Simulation summary

Calculations on a surface Cu atom (bonded to 9 Cu, and to S of the adsorbate; level with the adsorbate-free surface's top heavy atom) beside intact adsorbed SO2 on bare (111)-oriented copper surface (at a coverage of 1.14/nm²) with r²SCAN+rVV10 yield a d_min(Cu–Cu) of 2.43 Å, a max. Cu-Cu bond distance of 2.74 Å and an interatomic distance of the Cu-S bond (substrate to adsorbate) of 2.25 Å.